Calculated properties

Within DFT-PBEsol, As substituting for Si at the Σ5 (310)[001] symmetric tilt grain boundary in diamond-cubic Si (in charge state 0, with 0.94 nm² of boundary area per solute atom) (remark: not checked against measurements; a carrier is delocalized, so it depends on the cell's size) is found to have a segregation energy from a substitutional site in bulk Si (negative if bound) (most stable site) of -0.12 eV.